{"formula": "MnCrS2Br2", "case": "sheet, on the lattice of CoCrS2Br2", "xc": "DFT-PBEsol", "theoretical band gap [eV]": 0.0}